[PBEsol+U] La2ZnHfO6 (space group #148) (remark: doubtful): direction-averaged hole mass mh (harmonic mean) = 1.274 m_e
[r2SCAN] In2GaAlAsSb3 (space group Cm): direction-averaged hole mass mh (harmonic mean) = 0.078 m_e, highest phonon frequency at q = 0 for the cell used in the calculation = 319.6 cm-1, mixing enthalpy with respect to Cm Ga3AlAsSb3 and Cm In3AlAsSb3 = -4.216 meV atom⁻¹
[PBEsol] Sr3SeTe2 (space group #164): direction-averaged hole mass mh (harmonic mean) = 0.361 m_e, polycrystalline shear modulus in the Voigt-Reuss-Hill approximation = 23.86 GPa, Hill Young's modulus EH = 59.33 GPa, C11 = 68.08 GPa, C12 = 19.87 GPa
[PBEsol] LaAuSO2 (space group #4): direction-averaged hole mass mh (harmonic mean) = 1.222 m_e, highest phonon frequency at q = 0 for the cell used in the calculation = 572.4 cm-1, mixing enthalpy with respect to P21/m LaAuO3 and P21/m LaAuS3 = 194.9 meV atom⁻¹
[PBEsol] CdZnSi2As4 (space group I-4): direction-averaged hole mass mh (harmonic mean) = 0.154 m_e, polycrystalline shear modulus in the Voigt-Reuss-Hill approximation = 37.70 GPa, Hill Young's modulus EH = 96.05 GPa, C11 = 107.2 GPa, C12 = 51.59 GPa
[PBEsol] LiAl2S3I (space group #8) (remark: doubtful): direction-averaged hole mass mh (harmonic mean) = 0.699 m_e
[r2SCAN] HfGeSi2O8 (space group Immm): direction-averaged hole mass mh (harmonic mean) = 1.555 m_e
[MGGAC] ordered Cs0.5Rb0.5InO2 (space group #82): direction-averaged hole mass mh (harmonic mean) = 2.387 m_e
[PBEsol] LuGaAl2S6 (space group #160): direction-averaged hole mass mh (harmonic mean) = 0.629 m_e, polycrystalline shear modulus in the Voigt-Reuss-Hill approximation = 20.10 GPa, Hill Young's modulus EH = 50.49 GPa, C11 = 115.7 GPa, C12 = 35.87 GPa
[PBEsol] ordered TiPtGe0.5Si0.5 (space group #115): direction-averaged hole mass mh (harmonic mean) = 0.699 m_e, polycrystalline shear modulus in the Voigt-Reuss-Hill approximation = 69.23 GPa, Hill Young's modulus EH = 183.4 GPa, C11 = 280.7 GPa, C12 = 98.77 GPa
[r²SCAN+D3(BJ)] Ba2SrLu4O9 (space group #146): direction-averaged hole mass mh (harmonic mean) = 1.183 m_e, highest phonon frequency at q = 0 for the cell used in the calculation = 697.8 cm-1, mixing enthalpy with respect to R3 Ba3Lu4O9 and R3 Sr3Lu4O9 = -11.57 meV atom⁻¹
[AK13] ordered Cs1.5Rb0.5Se (space group #115): direction-averaged hole mass mh (harmonic mean) = 3.378 m_e
[LAK] Ba2SrBr6 (space group #189): direction-averaged hole mass mh (harmonic mean) = 1.121 m_e
[LDA] SrTl2O2 (space group #166): direction-averaged hole mass mh (harmonic mean) = 0.731 m_e
[mBEEF] Sn2PbSiO8 (space group Imm2): direction-averaged hole mass mh (harmonic mean) = 1.585 m_e
[r2SCAN] BaBiSbO6 (space group P312) (remark: doubtful): direction-averaged hole mass mh (harmonic mean) = 5.079 m_e
[AM05] ordered Sr0.5Ca0.5Sc2O4 (space group #216): direction-averaged hole mass mh (harmonic mean) = 1.568 m_e
[LDA] KInO2 (space group #194) (remark: doubtful): direction-averaged hole mass mh (harmonic mean) = 1.599 m_e
[PBEsol] zinc metavanadate (space group #38) (remark: doubtful): direction-averaged hole mass mh (harmonic mean) = 1.651 m_e
[optB86b-vdW] Mg4SnS4Te (space group R3m): direction-averaged hole mass mh (harmonic mean) = 0.414 m_e
[rVV10] HfSn2S5Se (space group P3m1): direction-averaged hole mass mh (harmonic mean) = 0.592 m_e, polycrystalline shear modulus in the Voigt-Reuss-Hill approximation = 20.91 GPa, Hill Young's modulus EH = 52.72 GPa, C11 = 119.4 GPa, C12 = 30.18 GPa
[TASK] ScHBrI (space group #160): direction-averaged hole mass mh (harmonic mean) = 0.933 m_e
[optB88-vdW] SrGe2S3 (space group #164): direction-averaged hole mass mh (harmonic mean) = 0.304 m_e
[OFR2] Lu2Sc2N2O3 (space group #8) (remark: doubtful): direction-averaged hole mass mh (harmonic mean) = 2.752 m_e
[LDA] ZnInGaSe3Te (space group #1): direction-averaged hole mass mh (harmonic mean) = 0.239 m_e
[r2SCAN] CsKHgTe (space group #216): direction-averaged hole mass mh (harmonic mean) = 0.904 m_e
[HSE06] ordered Ba2GeSe0.5S3.5 (space group #1) (remark: doubtful): direction-averaged hole mass mh (harmonic mean) = 0.573 m_e
[SCAN] ordered Ga0.2Al0.8N (space group #44) (remark: doubtful): direction-averaged hole mass mh (harmonic mean) = 0.892 m_e
[MVS] ordered YAgSe1.5S0.5 (space group #8): direction-averaged hole mass mh (harmonic mean) = 0.750 m_e
[r2SCAN] ordered MgSi0.5Ge0.5As2 (space group #82): direction-averaged hole mass mh (harmonic mean) = 0.250 m_e, highest phonon frequency at q = 0 for the cell used in the calculation = 383.9 cm-1, mixing enthalpy with respect to I-42d MgSiAs2 and I-42d MgGeAs2 = -0.427 meV atom⁻¹
[rMS-RPBEl] titanium orthosilicate (space group #30): direction-averaged hole mass mh (harmonic mean) = 1.459 m_e
[r²SCAN+rVV10] Cu2CaSnSSe3 (space group #8): direction-averaged hole mass mh (harmonic mean) = 0.732 m_e